{"formula": "orthorhombic Co3NiSi8", "sg": "Pmmm", "case": "+3% axial strain along [001] at fixed cross-section", "xc": "GFN1-xTB (tight binding)", "energy difference ΔE with respect to the unstrained lattice [meV atom⁻¹]": 7.647, "axial stress under uniaxial loading (tensile positive) [GPa]": 5.513}
{"formula": "monoclinic Sr3Ge2As4", "sg": "P21/c", "case": "biaxially strained by +2% in the (001) plane", "xc": "PBEsol", "longest center-to-vertex distance in the Sr coordination polyhedron [Å]": 3.730, "strain along the (001) plane normal [%]": -1.746}
{"formula": "Ga2AlNAs2", "sg": "I-4m2", "xc": "TPSS", "formation energy [eV atom⁻¹]": -0.19}
{"formula": "cubic ZrTaF6", "sg": "Fm-3m", "xc": "PBE+U", "DOS near E_F (about ±0.2 eV) [states/eV per atom]": 0.868}